DFT results

| crystal | symmetry | functional | remark | magnetic moment per atom [μB/atom] | experiment |
|---|---|---|---|---|---|
| MnO5Sr4 | C2/m | r2SCAN+U | - | 0.00 | - |
| CuV2S4 | Fd-3m | DFT-r2SCAN | - | 0.43 | - |
| O2Pd | Pnma | DFT-PBE | - | 0.00 | - |
| As3AuMo3Rb2 | P2_1/m | r2SCAN+rVV10 | - | 0.00 | - |
| CuK5O2S | P4/mmm | r2SCAN+rVV10 | - | 0.00 | - |
| GaMg2Ni | F-43m | DFT-r2SCAN | - | 0.00 | - |
| KPbF3 | R3c | r2SCAN+rVV10 | - | 0.00 | - |
| CuF6K2Mn | P4/m | r2SCAN+U | the magnetic order is undecided | 0.40 | - |
| KPt2S3 | R-3m | DFT-HSE06 | - | 0.00 | - |
| AuGeLu | P6_3mc | DFT-PBE | - | 0.00 | - |
| Cl7CsGa2 | C2 | DFT-PBE | - | 0.00 | - |
| SeSn | Cmc2_1 | vdW-DF-cx | - | 0.00 | - |
| AlO4W | P-1 | DFT-HSE06 | - | 0.00 | - |
| Fe2NiO4 | P4_122 | DFT-r2SCAN | - | 0.29 | Fe2NiO4 (spinel, Fd-3m): saturation moment per atom 0.343 μB |
| AuF4Li | P4/mcc | DFT-r2SCAN | - | 0.00 | - |
| Cs2BiCuCl6 | P4mm | HSEsol | - | 0.00 | - |
| Br5RbTl4 | P4/mmm | rev-vdW-DF2 | - | 0.00 | - |
| AsGdRh | I4_1md | DFT-r2SCAN | - | 0.00 | - |
| LuTl3 | I4/mmm | DFT-r2SCAN | - | 0.00 | - |
| As2Cd2Ra | Pnma | r2SCAN+rVV10 | - | 0.00 | - |
| CuF4K | C2/m | DFT-r2SCAN | - | 0.00 | - |
| ThUF9 | P422 | DFT-r2SCAN | the magnetic order is undecided | 0.09 | - |
| AsAuF6 | R-3m | DFT-r2SCAN | - | 0.00 | - |
| AsFeMn | P-62m | DFT-r2SCAN | - | 1.60 | - |